1. BeHgZn2S4 [R3m], +0.75% axial strain in the [1-100] direction: mBEEF calculated minimum direct band gap 1.584 eV
2. CdBeSSe [Pmn2_1], +2.4% equibiaxial strain in (001): TASK calculated minimum direct band gap 3.394 eV